Simulation summary

amorphous InGaZnO<sub>4</sub> cooled from the melt at 3 K/ps, O atom (bonded to 2 In and 1 Ga; to 2 In, 1 Ga and 1 Zn without the defect; 3.67 Å from the defect) at interstitial H (charge +1; as a hydroxyl; nearest metals Zn at 2.3 Å, Ga at 2.4 Å, In at 2.5 Å, In at 2.8 Å and Zn at 3.0 Å) | r2SCAN (remark: not checked against measurements; a learned potential made the glass; includes a lasting rearrangement of the glass; without the cell's charged background, about 0.2 eV higher per unit of positive charge; with the core hole its sign may differ) | initial-state O 1s core-level binding energy shift relative to the O average in the defect-free film: -0.31 eV | defect-induced initial-state shift in the O 1s binding energy of the same atom: 0.08 eV